Task: estimate the DFT-r2SCAN result for Ca4Fe6MoO16 [Fmm2].
Answer: largest spin moment on one atom 3.970 μB

Q: What does DFT (LDA) give for KCoO2 [Cmme, orthorhombic] (under biaxial strain of +3% in the (001) plane, other dimensions fixed)?
A: The largest spin moment on one atom is 2.245 μB, the energy relative to the unstrained cell is 17.73 meV/atom and the mean in-plane stress, positive in tension is 6.720 GPa.